Calculated properties

r2SCAN predicts that FePSe (space group P21/c, No. 14) has a volume of 14.4 Å³/atom.